First-principles data

PBE0-D3(BJ)//ωB97X-D3(BJ) run on gas-phase abstraction Rh(EtCp)(chd) + CH3 → Rh(cyclo[C(CH2CH2)CHCHCHCH])(chd) + CH4, chd: 1,3-cyclohexadiene (remark: the same calculation in ωB97M-V missed its lab check on transition metals' reaction enthalpies) finished: enthalpy change of the reaction at 298 K = -19.0 kJ mol⁻¹
r2SCAN-D4//ωB97X-D3(BJ) run on gas-phase conversion of Ta(CH3)3Cl2 to Ta(CH3)3(PH2)Cl via protonolysis by PH3 with release of HCl (remark: the same calculation in ωB97M-V missed its lab check on transition metals' reaction enthalpies) finished: enthalpy change of the reaction at 298 K = 147.7 kJ mol⁻¹
r2SCAN-D4//ωB97X-D3(BJ) run on homogeneous gas reaction MoCl5 + GeH2 → Mo(GeH2Cl)Cl4 (bond insertion) (remark: the same calculation in ωB97M-V missed its lab check on transition metals' reaction enthalpies; the bond is only partly broken in the product) finished: enthalpy change of the reaction at 298 K = -213.4 kJ mol⁻¹
r2SCAN-D4//ωB97X-D3(BJ) run on gas-phase conversion of Sn(NH2)Cl to Sn(NH2)2 via protonolysis by NH3 with release of HCl finished: enthalpy change of the reaction at 298 K = 103.5 kJ mol⁻¹
PBE0-D3(BJ)//ωB97X-D3(BJ) run on gas-phase ligand exchange Cu(acac)2 + Al(CH3)3 → Cu(acac)(CH3) + Al(acac)(CH3)2, acac: acetylacetonate (remark: not checked against measurements) finished: enthalpy change of the reaction at 298 K = -91.2 kJ mol⁻¹
ωB97M-V//ωB97X-D3(BJ) run on gas-phase protolysis Ru(acac)3 + HCl → Ru(acac)2Cl + Hacac, Hacac: acetylacetone (enol), acac: acetylacetonate (remark: this method missed its lab check on transition metals' reaction enthalpies) finished: enthalpy change of the reaction at 298 K = 82.4 kJ mol⁻¹, ΔG_rxn (100 °C, 1 bar) = 60.2 kJ mol⁻¹, ΔG_rxn (200 °C, 1 bar) = 53.9 kJ mol⁻¹, ΔG_rxn (300 °C, 1 bar) = 47.7 kJ mol⁻¹, ΔG_rxn (400 °C, 1 bar) = 41.6 kJ mol⁻¹
PBE0-D3(BJ)//ωB97X-D3(BJ) run on gas-phase conversion of ZrCl4 to ZrBrCl3 via protonolysis by HBr with release of HCl (remark: the same calculation in ωB97M-V missed its lab check on transition metals' reaction enthalpies) finished: enthalpy change of the reaction at 298 K = -0.4 kJ mol⁻¹
PBE0-D3(BJ) run on gas-phase reaction HfI3 → HfI2 + I (remark: not checked against measurements) finished: reaction enthalpy ΔrH at T = 298 K = 358.7 kJ mol⁻¹
PBE0-D3(BJ)//ωB97X-D3(BJ) run on the gas-phase protolysis MoOCl3 + CH3CH(CH3)OH → MoO(CH3CH(CH3)O)Cl2 + HCl (remark: the same calculation in ωB97M-V missed its lab check on transition metals' reaction enthalpies) finished: enthalpy change of the reaction at 298 K = -8.0 kJ mol⁻¹
CCSD(T)//ωB97X-D3(BJ) run on gas-phase abstraction Al(CH3CH(CH3)O)(CH3)2 + H → Al(CH3C(CH3)O)(CH3)2 + H2 finished: enthalpy change of the reaction at 298 K = -44.3 kJ mol⁻¹
PW6B95-D3(BJ)//ωB97X-D3(BJ) run on gas-phase conversion of MoBr4 to Mo(NH2NH)Br3 via protonolysis by N2H4 with release of HBr (remark: the same calculation in ωB97M-V missed its lab check on transition metals' reaction enthalpies) finished: enthalpy change of the reaction at 298 K = 0.7 kJ mol⁻¹
ωB97M-V//ωB97X-D3(BJ) run on the gas-phase protolysis Co(tmeda)Cl2 + (CH3)3CNH2 → Co((CH3)3CNH)(tmeda)Cl + HCl, tmeda: tetramethylethylenediamine (remark: this method missed its lab check on transition metals' reaction enthalpies) finished: enthalpy change of the reaction at 298 K = 128.8 kJ mol⁻¹, ΔG_rxn (100 °C, 1 bar) = 141.1 kJ mol⁻¹, ΔG_rxn (200 °C, 1 bar) = 145.0 kJ mol⁻¹, ΔG_rxn (300 °C, 1 bar) = 148.8 kJ mol⁻¹, ΔG_rxn (400 °C, 1 bar) = 152.6 kJ mol⁻¹